[r2SCAN] Ru substituting for Cu at the coincidence interface of Al-terminated θ-CuAl2(001) with O-terminated α-quartz SiO2(0001), solute coverage 1 atom per 1.08 nm², 3:5 coincidence cell, 15° rotation, SiO2 strained 3.5% and -0.4% (remark: not checked against measurements; an idealized interface, with no sites tried inside the SiO2; the partner has distorted; the conductor would break within itself first; the fracture surfaces are metastable; the bare oxygen-rich face may have a lower form): bulk-to-free-surface segregation energy of a substitutional solute, bulk CuAl2 to CuAl2 fracture surface (negative ⇒ segregation favoured) = -0.43 eV
[r2SCAN] Ru-for-Cu substitution at the Al-terminated θ-CuAl2(001)‖TiN(001) coincidence interface, solute coverage 1 atom per 0.72 nm², 1:4 coincidence cell, 0° rotation, TiN strained 0.3% and 0.3% (remark: not checked against measurements; an idealized interface, with no sites tried inside the TiN): impurity segregation energy to the cleaved TiN face from substitutional solution in bulk CuAl2 (negative favours segregation) = 5.02 eV